Computed values

cubic Co₃V [Pm3̄m, #221] was studied in SCAN, where its N(E) within ~0.2 eV of EF equals 0.589 states/eV per atom and its mean carrier speed at the Fermi energy equals 3.224 10⁵ m/s.